Computed values

P42/nmc tetragonal ZrO2 containing 6.25% cerium on the metal sites (lattice-matched to the polar phase's (001) plane under +1% biaxial strain, own minimum-energy orientation, cation disorder from a single Zr30Ce2O64 SQS) was studied in r2SCAN+rVV10 (remark: this method missed its lab check), where its relative energy with respect to the ferroelectric Pca2_1 film equals 27.3 meV per formula unit.

Within LDA, tetragonal (P42/nmc) ZrO2 with Sr on 3.12% of the cation sites and compensating vacancies on 1.56% of the O sites (clamped to the polar phase's (111) plane at +2% biaxial strain, in its own lowest orientation, one quasi-random Zr31SrO63 cell) (remark: the same calculation in r2SCAN+rVV10 missed its lab check; the tetragonal cell is distorted, and is tetragonal only on average) is found to have a relative energy with respect to the ferroelectric Pca2_1 film of -7.4 meV per formula unit.

Within PBEsol, polar orthorhombic (Pca21) ZrO2 with Sc on 6.25% of the cation sites and compensating vacancies on 1.56% of the O sites (lattice-matched to the polar phase's (001) plane under -1% biaxial strain, own minimum-energy orientation, cation disorder from a single Zr30Sc2O63 SQS) (remark: not checked against measurements) is found to have a relative energy with respect to the ferroelectric Pca2_1 film of 0.0 meV per formula unit.

Within RPA@r2SCAN on r2SCAN+rVV10 geometries, the polar o-phase of HfO2 (Pca2₁) (in-plane lattice fixed to the polar phase's (001) plane at 0% biaxial strain, most stable orientation of this phase) (remark: not checked against measurements) is found to have a relative energy with respect to the ferroelectric Pca2_1 film of 0.0 meV per formula unit.

Within PBEsol, Hf0.5Zr0.5O2 (Pca2₁) doped with Ce at 6.25% of the cation sublattice (lattice-matched to the polar phase's (001) plane under +1% biaxial strain, own minimum-energy orientation, cation disorder from a single Hf15Zr15Ce2O64 SQS) (remark: not checked against measurements) is found to have a relative energy with respect to the ferroelectric Pca2_1 film of -4.2 meV per formula unit.

Al:HfO2 in the antipolar Pbca phase, 6.25 cation% Al, with compensating V_O on 1.56% of O sites (lattice-matched to the polar phase's (001) plane under -1% biaxial strain, own minimum-energy orientation, cation disorder from a single Hf30Al2O63 SQS) was studied in HSE06 on r2SCAN+rVV10 geometries (remark: not checked against measurements), where its relative energy with respect to the ferroelectric Pca2_1 film equals -2.0 meV per formula unit.

Within r2SCAN, Mg:Hf0.5Zr0.5O2 in the antipolar Pbca phase, 3.12 cation% Mg, with compensating V_O on 1.56% of O sites (lattice-matched to the polar phase's (111) plane under +1% biaxial strain, own minimum-energy orientation, cation disorder from a single Zr16Hf15MgO63 SQS) (remark: not checked against measurements) is found to have a relative energy with respect to the ferroelectric Pca2_1 film of -3.4 meV per formula unit.

Within r2SCAN+rVV10, antipolar orthorhombic (Pbca) HfO2 with Mg on 3.12% of the cation sites and compensating vacancies on 1.56% of the O sites (clamped to the polar phase's (001) plane at -1% biaxial strain, in its own lowest orientation, one quasi-random Hf31MgO63 cell) (remark: not checked against measurements) is found to have a relative energy with respect to the ferroelectric Pca2_1 film of -21.8 meV per formula unit.

tetragonal (P42/nmc) ZrO2 (clamped to the polar phase's (111) plane at -1% biaxial strain, in its own lowest orientation) was studied in r2SCAN+rVV10 (remark: this method missed its lab check), where its relative energy with respect to the ferroelectric Pca2_1 film equals 22.6 meV per formula unit.

Within PBEsol, Ti-doped monoclinic ZrO2 (P21/c) with 6.25% of cation sites substituted (lattice-matched to the polar phase's (001) plane under +1% biaxial strain, own minimum-energy orientation, cation disorder from a single Zr30Ti2O64 SQS) (remark: not checked against measurements) is found to have a relative energy with respect to the ferroelectric Pca2_1 film of -50.9 meV per formula unit.

Within r2SCAN, Al:ZrO2 in the antipolar Pbca phase, 6.25 cation% Al, with compensating V_O on 1.56% of O sites (lattice-matched to the polar phase's (001) plane under -3% biaxial strain, own minimum-energy orientation, cation disorder from a single Zr30Al2O63 SQS) (remark: not checked against measurements) is found to have a relative energy with respect to the ferroelectric Pca2_1 film of -49.7 meV per formula unit.

Within PBEsol, polar orthorhombic (Pca21) Hf0.5Zr0.5O2 with Y on 6.25% of the cation sites and compensating vacancies on 1.56% of the O sites (lattice-matched to the polar phase's (111) plane under +3% biaxial strain, own minimum-energy orientation, cation disorder from a single Hf15Zr15Y2O63 SQS) (remark: not checked against measurements) is found to have a relative energy with respect to the ferroelectric Pca2_1 film of 0.0 meV per formula unit.

Within r2SCAN, Ti-doped monoclinic Hf0.5Zr0.5O2 (P21/c) with 6.25% of cation sites substituted (lattice-matched to the polar phase's (001) plane under +2% biaxial strain, own minimum-energy orientation, cation disorder from a single Hf15Zr15Ti2O64 SQS) (remark: not checked against measurements) is found to have a relative energy with respect to the ferroelectric Pca2_1 film of -84.1 meV per formula unit.

polar orthorhombic (Pca21) Hf0.5Zr0.5O2 with Sc on 6.25% of the cation sites and compensating vacancies on 1.56% of the O sites (lattice-matched to the polar phase's (001) plane under +1% biaxial strain, own minimum-energy orientation, cation disorder from a single Hf15Zr15Sc2O63 SQS) was studied in r2SCAN+rVV10 (remark: not checked against measurements), where its relative energy with respect to the ferroelectric Pca2_1 film equals -5.6 meV per formula unit.

Within r2SCAN+rVV10, P42/nmc tetragonal Hf0.5Zr0.5O2 containing 6.25% germanium on the metal sites (lattice-matched to the polar phase's (001) plane under -1% biaxial strain, own minimum-energy orientation, cation disorder from a single Hf15Zr15Ge2O64 SQS) (remark: this method missed its lab check) is found to have a relative energy with respect to the ferroelectric Pca2_1 film of 6.2 meV per formula unit.

Within r2SCAN+rVV10, ferroelectric orthorhombic (Pca2_1) Hf0.5Zr0.5O2 with 1.56% uncompensated oxygen vacancies (per O site) (lattice-matched to the polar phase's (001) plane under -2% biaxial strain, own minimum-energy orientation, cation disorder from a single Hf16Zr16O63 SQS) (remark: not checked against measurements) is found to have a relative energy with respect to the ferroelectric Pca2_1 film of -22.1 meV per formula unit.